Computed values

HSE06 gives HfSSe₇Zr₃ (space group C2) a calculated energy gap of 0.88 eV.
LDA gives a sheet of TaWMoS6 (space group Cm) (2 layers) a DOS within ~0.2 eV of EF of 0.360 states/eV per atom.
PBEsol gives the (10-10) wurtzite InN surface (space group P6₃mc) (12.3 Å thick film) an electron affinity of 4.97 eV. When InN (P63mc) is measured, the electron affinity is 5.8 eV.
optB88-vdW gives a sheet of ScSbSeTe2 (remark: doubtful) an electron affinity of 4.85 eV.